Computed values

[r²SCAN molecular dynamics] clean (100)-oriented copper surface, one impact of a neutral 25 eV Ar atom, normal impact, aim point at in-plane distances of 0.95 and 1.75 Å from two outermost-layer Cu atoms, sample at 0 K, depths referenced to the topmost host atom, negative outward (remark: one trajectory, not a mean): gain in potential energy (at 35.8 fs) = 8.49 eV, gain in potential energy (at 48.7 fs) = 12.18 eV, gain in potential energy (at 87.3 fs) = 10.20 eV, gain in potential energy (at 103.9 fs) = 11.42 eV, gain in potential energy (at 120.1 fs) = 12.60 eV, gain in potential energy (at 152.6 fs) = 10.50 eV
[r²SCAN molecular dynamics] amorphous SiO2 with 4.1 Si-CH3 per nm², one impact of a neutral 35 eV Ar atom, normal incidence, aimed at a point 0.1 Å from the middle of the widest gap between the top atoms, trajectory passing 1.83 Å from an O atom 1.7 Å below the top and 1.53 Å from an O atom 2.5 Å below the top, slab at 0 K, depth measured down from the host's highest atom, negative above it (remark: the total energy wasn't well conserved; one trajectory, not a mean; a learned potential made the glass): gain in potential energy (at 31.8 fs) = 8.59 eV, gain in potential energy (at 37.8 fs) = 15.50 eV, gain in potential energy (at 135.5 fs) = 16.25 eV, gain in potential energy (at 299 fs) = 10.91 eV, gain in potential energy (at 456.5 fs) = 8.57 eV, gain in potential energy (at 665 fs) = 4.45 eV
[r²SCAN molecular dynamics] Si(100)-(2×1):F with one F per dimer Si atom, one impact of a neutral 25 eV Ne atom, normal incidence, aimed 0.1 Å from the highest Si atom, on a line passing 0.59 Å from an F 1.5 Å above the top and 0.10 Å from an Si at the top, slab at 0 K, depths below the host's highest atom, negative above it (remark: one trajectory, not a mean): gain in potential energy (at 32.2 fs) = 5.80 eV, gain in potential energy (at 48 fs) = 6.71 eV, gain in potential energy (at 81 fs) = 10.98 eV, gain in potential energy (at 97.9 fs) = 11.87 eV, gain in potential energy (at 119.4 fs) = 14.89 eV, gain in potential energy (at 158.4 fs) = 16.18 eV
[r²SCAN molecular dynamics] monolayer of MoS2, one impact of a neutral 25 eV Xe atom, incident along the normal, aimed at a point 0.1 Å from the highest Mo atom, on a line that passes 1.77 Å from S at the top and 1.80 Å from S at the top, slab at 0 K, depths below the host's highest atom, negative above it (remark: one trajectory, not a mean): gain in potential energy (at 111.6 fs) = 18.98 eV, gain in potential energy (at 196.6 fs) = 18.57 eV, gain in potential energy (at 230.5 fs) = 14.51 eV, gain in potential energy (at 255.4 fs) = 12.84 eV, gain in potential energy (at 303.7 fs) = 12.90 eV, gain in potential energy (at 346.1 fs) = 11.53 eV
[r²SCAN molecular dynamics] bare TiN(100), one impact of a neutral 50 eV Ar atom, incident along the normal, aimed at a point 0.1 Å from the highest atom, which is N, on a line that passes 0.10 Å from N at the top and 0.10 Å from Ti 2.2 Å below the top, slab at 0 K, depths below the host's highest atom, negative above it (remark: one trajectory, not a mean): gain in potential energy (at 0.8 fs) = -0.03 eV, gain in potential energy (at 5 fs) = 0.10 eV, gain in potential energy (at 9.2 fs) = 1.26 eV, gain in potential energy (at 13.5 fs) = 7.23 eV, gain in potential energy (at 18.4 fs) = 16.81 eV, gain in potential energy (at 20.7 fs) = 20.25 eV
[r²SCAN molecular dynamics] bare anatase TiO2(101), one impact of a neutral 25 eV Ar atom, incident normal to the surface, aimed at a point 0.1 Å from the highest Ti atom, on a line 1.58 Å from O at the top and 0.10 Å from Ti 0.9 Å under the top, slab at 0 K, depths below the host's highest atom, with negative values above it (remark: one trajectory, not a mean): gain in potential energy (at 45.8 fs) = 9.13 eV, gain in potential energy (at 62.7 fs) = 9.63 eV, gain in potential energy (at 79.3 fs) = 12.41 eV, gain in potential energy (at 96 fs) = 14.37 eV, gain in potential energy (at 114.4 fs) = 14.11 eV, gain in potential energy (at 157.3 fs) = 12.11 eV
[r²SCAN molecular dynamics] bare monoclinic HfO2(-111), one impact of a neutral 25 eV F atom, incident along the normal, aimed at a point 0.1 Å from the highest Hf atom, on a line that passes 1.69 Å from O at the top and 0.10 Å from Hf 0.9 Å below the top, slab at 0 K, depths below the host's highest atom, negative above it (remark: the pseudopotentials make the closest collision's repulsion too high; the total energy wasn't well conserved; one trajectory, not a mean): gain in potential energy (at 28.7 fs) = 0.31 eV, gain in potential energy (at 33.6 fs) = 2.15 eV, gain in potential energy (at 38.7 fs) = 3.03 eV, gain in potential energy (at 80.8 fs) = 6.83 eV, gain in potential energy (at 499.6 fs) = 3.18 eV
[r²SCAN molecular dynamics] β-Si3N4(0001) with 6.0 OH and 6.0 NH per nm², one impact of a neutral 25 eV Ar atom, incident along the normal, aimed at a point 0.1 Å from the highest Si atom, on a line that passes 0.96 Å from O 1.2 Å above the top and 1.84 Å from H 1.1 Å above the top, slab at 0 K, depths below the host's highest atom, negative above it (remark: the total energy wasn't well conserved; one trajectory, not a mean): gain in potential energy (at 161 fs) = 8.35 eV, gain in potential energy (at 201.1 fs) = 6.68 eV